First-principles data

1. clean TiN(100) vs. a-SiO2 with 4.1 OH/nm², initial uptake of tricarbonyl(1,3-cyclohexadiene)ruthenium after the inhibitor butylphosphonic acid (100 Pa; a full layer wherever it stays), precursor at 10 Pa: transition-state theory on rev-vdW-DF2//r2SCAN+rVV10 (no better than guessing on published processes) (remark: this method missed its lab check on sticking probabilities; first steps on ideal surfaces, not a film's selectivity; one patch of a glass that a learned potential made; the slab has a lower form; this approach missed its lab check on selectivity; uptake on SiO2 is rough; uptake on TiN(100) may be too low) decimal log of the ratio of uptake rates on TiN(100) and on SiO2 at 150 °C -82.7, decimal log of the ratio of uptake rates on TiN(100) and on SiO2 at 250 °C -67.4, decimal log of the ratio of uptake rates on TiN(100) and on SiO2 at 350 °C -57.0